{"compound": "sodium thallium chromium chloride (NaTl2CrCl6)", "space_group": "P-3m1, trigonal", "system": "(11-20) slab, slab thickness = 6.9 Å", "method": "HSE06", "maximum atom-resolved spin moment [Bohr magnetons]": 2.866}